Task: estimate the HSE result for MgLaNi2Sb2 (P-3m1).
Answer: frequency of the lowest Γ-point optical mode (negative values denote imaginary frequencies) 78.23 1/cm

Task: estimate the r²SCAN result for CuInCl4 (No. 82).
Answer: frequency of the lowest Γ-point optical mode (negative values denote imaginary frequencies) 53.04 1/cm, relative permittivity εr (electronic contribution, averaged over directions) 3.338 and zero-frequency electronic refractive index (directional average) 1.827